formula & space group & theory & energy of formation [eV/atom] \\
\hline
Li$_2$SrMgAsPO$_8$ & No. 143 & DFT (PBEsol) & -2.43 \\